Crystal  Space group  System  Functional  Remark  Result
rhombohedral Pb₂GeSi₂  R-3m  -  TPSS  doubtful: it includes the strain energy of another functional's geometry  formation energy from the elements 0.29 eV/atom
orthorhombic CaRuZn  Imma  -  r2SCAN+SOC  -  density of states within about 0.2 eV of the Fermi energy 0.539 states/eV per atom
monoclinic ScInY₂N₄  Cm  -  LDA  -  mean atomic volume 12.9 Å³ per atom
tetragonal Cu₂FeI₄  I-42m  -  PBEsol  -  mean atomic volume 29.4 Å³ per atom
PtNiSi  P3m1  +2.4% uniaxial strain along [1-100]  MACE-MPA-0 (machine-learned potential)  -  mean atomic volume 13.8 Å³ per atom
rhombohedral MgHgO₂  R-3m  -  MS0  -  formation energy from the elements -1.68 eV/atom
tetragonal AgCuZnPbSe₄  I-4  -  LDA  -  density of states within about 0.2 eV of the Fermi energy 0.294 states/eV per atom; Voigt–Reuss–Hill shear modulus 19.23 GPa; Hill Young's modulus EH 52.45 GPa; elastic constant C11 79.65 GPa; elastic constant C12 57.27 GPa; elastic constant C13 56.18 GPa
orthorhombic Y₄Se₃O₄  Amm2  -  MACE-MPA-0 (machine-learned potential)  -  lowest ω_opt(Γ) (< 0 if imaginary) 29.19 cm-1
orthorhombic Y₄OS₃  Cmmm  -  PBEsol  -  mean atomic volume 18.7 Å³ per atom
orthorhombic Ba₃MgO₄  Pmmm  -  r2SCAN  doubtful  hole effective mass (harmonic mean over directions) 0.859 mₑ
monoclinic Ga₃AlSb₃As  Pm  -  r2SCAN  -  formation energy from the elements -0.26 eV/atom
monoclinic SiC₃O₈  C2  -  PBEsol  -  εs 5.7
cubic NaCaCdSb  F-43m  -  MS2  -  mean atomic volume 26.9 Å³ per atom
monoclinic As₄Te₅  P2₁/m  -  HSE06+D3(BJ)  -  theoretical smallest valence-to-conduction band gap at the same k-point 1.160 eV
monoclinic SnGe  C2/m  -  r2SCAN+rVV10  -  mean atomic volume 28.3 Å³ per atom
CsK2Au3Bi2  R-3m  -  optPBE-vdW  -  formation energy from the elements -0.45 eV/atom
CoPt3Ni4  P4/mmm  -  MACE-MPA-0 (machine-learned potential)  -  bulk modulus B0 220 GPa
orthorhombic Ca₂PF  Pmmn  (001) in-plane biaxial strain of +3%, no out-of-plane cell relaxation  rVV10  -  strain energy 15.15 meV atom⁻¹; half-trace of the in-plane stress tensor (compression negative) 3.685 GPa
monoclinic Cu₂Ag₅  C2/m  -  r2SCAN  -  mean bond length between the Cu site and its 12 nearest neighbours 2.788 Å
ilmenite-type NaNbO₃  -  -2% (0001) biaxial strain  r2SCAN  -  strain energy 9.701 meV atom⁻¹; half-trace of the in-plane stress tensor (compression negative) -6.176 GPa
tetragonal CuAgHgSnS₄  I-4  -  LDA  without LO-TO splitting  highest phonon wavenumber at q = 0 (without LO–TO splitting) 334 cm-1
trigonal Zn₂Cd₄SeTe₅  P3m1  (0001) in-plane biaxial strain of +3%, no out-of-plane cell relaxation  Stillinger-Weber (force field)  -  strain energy 19.63 meV atom⁻¹; half-trace of the in-plane stress tensor (compression negative) 3.213 GPa
CsKMg2As2  P4mm  -  ωB97X  -  theoretical bandgap energy 5.63 eV
tetragonal MgSc₂Zr  P4/mmm  -  r2SCAN  -  formation energy from the elements -0.05 eV/atom